Computed values

formula  space group  method  D_calc [g/cm3]  average nearest-neighbor distance [Å]  a [Å]  lattice parameter c [Å]  mean distance between the molybdenum site and the 8 closest atoms [Å]
MoCoAl2  P4/mmm  DFT (PBE)  6.441  2.530  2.770  7.016  2.798